Computed values

Within r2SCAN+rVV10, the 121Sb Mössbauer spectrum of CeSb$_{2}$ (cerium diantimonide) (space group Cmce, no. 64) is found to have a mean isomer shift δ with respect to InSb of -0.47 mm/s.
The 121Sb Mössbauer spectrum of Sr2RhIr3Sb4 (space group P-4m2) was studied in r²SCAN, where its mean isomer shift δ with respect to InSb equals 1.97 mm/s.
The 121Sb Mössbauer spectrum of Sb$_{4}$Te$_{3}$Se$_{3}$ (space group Cm, no. 8) was studied in r2SCAN+rVV10, where its mean isomer shift δ with respect to InSb equals -6.67 mm/s.
Within r2SCAN+rVV10, the 121Sb Mössbauer spectrum of Sb$_{4}$Te$_{2}$S (space group R$\bar{3}$m, no. 166) is found to have a mean isomer shift δ with respect to InSb of -4.70 mm/s.
Within r2SCAN+rVV10, the 121Sb Mössbauer spectrum of Sb5Se8 (space group F-43m) is found to have a mean isomer shift δ with respect to InSb of -6.49 mm/s.
Within r²SCAN, the 121Sb Mössbauer spectrum of Mg4Pd5Sb4 (space group R3m) is found to have a mean isomer shift δ with respect to InSb of 1.11 mm/s.
Within r2SCAN+rVV10, the 121Sb Mössbauer spectrum of BaIn$_{2}$Sb$_{4}$ (space group Pnma, no. 62) is found to have a mean isomer shift δ with respect to InSb of -0.81 mm/s.
Within r2SCAN+rVV10, the 121Sb Mössbauer spectrum of InSb3 (space group Cmcm) is found to have a mean isomer shift δ with respect to InSb of -1.84 mm/s.
The 121Sb Mössbauer spectrum of Am8Sb3O8 (space group C2/m) was studied in r²SCAN, where its mean isomer shift δ with respect to InSb equals 0.12 mm/s.
The 121Sb Mössbauer spectrum of MoSb2Se (space group P21/c) was studied in r²SCAN, where its mean isomer shift δ with respect to InSb equals -1.57 mm/s.
The 121Sb Mössbauer spectrum of Pd$_{12}$SnSb$_{3}$ (space group P4/mmm, no. 123) was studied in r²SCAN, where its mean isomer shift δ with respect to InSb equals 0.54 mm/s.
The 121Sb Mössbauer spectrum of Sb$_{3}$Te$_{2}$Se$_{2}$ (space group C2/m, no. 12) was studied in r2SCAN+rVV10, where its mean isomer shift δ with respect to InSb equals -6.00 mm/s.
The 121Sb Mössbauer spectrum of Ba$_{4}$Sb$_{2}$O (space group P2$_{1}$/m, no. 11) was studied in r2SCAN+rVV10, where its mean isomer shift δ with respect to InSb equals 1.07 mm/s.
Within r²SCAN, the 121Sb Mössbauer spectrum of Pd$_{3}$AgSb$_{8}$ (space group R$\bar{3}$, no. 148) is found to have a mean isomer shift δ with respect to InSb of -1.42 mm/s.
Within r2SCAN+rVV10, the 121Sb Mössbauer spectrum of Y$_{4}$Sb$_{3}$Se (space group Cmmm, no. 65) is found to have a mean isomer shift δ with respect to InSb of 1.61 mm/s.
Within r²SCAN, the 121Sb Mössbauer spectrum of Ca2Rh3CuSb4 (space group P-4m2) is found to have a mean isomer shift δ with respect to InSb of 1.62 mm/s.
Within r²SCAN, the 121Sb Mössbauer spectrum of MnSb$_{4}$O$_{12}$ (space group P1, no. 1) is found to have a mean isomer shift δ with respect to InSb of 8.03 mm/s.
Within r²SCAN, the 121Sb Mössbauer spectrum of Sc$_{4}$Co$_{3}$Sb$_{4}$ (space group Pm, no. 6) is found to have a mean isomer shift δ with respect to InSb of 2.29 mm/s.
The 121Sb Mössbauer spectrum of AgSb2TeS3 (space group R-3m) was studied in r2SCAN+rVV10, where its mean isomer shift δ with respect to InSb equals -6.50 mm/s.
Within r2SCAN+rVV10, the 121Sb Mössbauer spectrum of Ba$_{3}$Sb$_{2}$F (space group Cmcm, no. 63) is found to have a mean isomer shift δ with respect to InSb of 0.49 mm/s.
The 121Sb Mössbauer spectrum of NiIr$_{3}$Sb$_{8}$ (space group P2/m, no. 10) was studied in r²SCAN, where its mean isomer shift δ with respect to InSb equals -0.05 mm/s.
Within r²SCAN, the 121Sb Mössbauer spectrum of V$_{3}$Ni$_{5}$Sb$_{5}$ (space group C2, no. 5) is found to have a mean isomer shift δ with respect to InSb of 1.79 mm/s.
The 121Sb Mössbauer spectrum of Ca2NiSbO6 (space group P-1) was studied in r²SCAN, where its mean isomer shift δ with respect to InSb equals 7.85 mm/s.
Within r2SCAN+rVV10, the 121Sb Mössbauer spectrum of Y$_{8}$GeSb$_{5}$ (space group I$\bar{4}$, no. 82) is found to have a mean isomer shift δ with respect to InSb of 1.66 mm/s.
Within r²SCAN, the 121Sb Mössbauer spectrum of Ni4Sb3As (space group P-6m2) is found to have a mean isomer shift δ with respect to InSb of 0.56 mm/s.
Within r²SCAN, the 121Sb Mössbauer spectrum of Ca3Mn2Cu2Sb4 (space group P-3m1) is found to have a mean isomer shift δ with respect to InSb of 1.87 mm/s.
Within r2SCAN+rVV10, the 121Sb Mössbauer spectrum of Sb$_{4}$O$_{2}$S$_{3}$ (space group P$\bar{1}$, no. 2) is found to have a mean isomer shift δ with respect to InSb of -4.18 mm/s.
Within r²SCAN, the 121Sb Mössbauer spectrum of Ba$_{2}$RhPd$_{4}$Sb$_{3}$ (space group P$\bar{4}$m2, no. 115) is found to have a mean isomer shift δ with respect to InSb of 0.89 mm/s.
The 121Sb Mössbauer spectrum of NdCuSb$_{2}$ (space group P4/nmm, no. 129) was studied in r²SCAN, where its mean isomer shift δ with respect to InSb equals 0.19 mm/s.
Within r2SCAN+rVV10, the 121Sb Mössbauer spectrum of Y$_{2}$PdSb$_{2}$ (space group P6$_{3}$mc, no. 186) is found to have a mean isomer shift δ with respect to InSb of 1.80 mm/s.
The 121Sb Mössbauer spectrum of La$_{8}$SiSb$_{5}$ (space group I$\bar{4}$, no. 82) was studied in r2SCAN+rVV10, where its mean isomer shift δ with respect to InSb equals 1.25 mm/s.
The 121Sb Mössbauer spectrum of ZnGaSnSb$_{3}$ (space group Imm2, no. 44) was studied in r2SCAN+rVV10, where its mean isomer shift δ with respect to InSb equals 0.15 mm/s.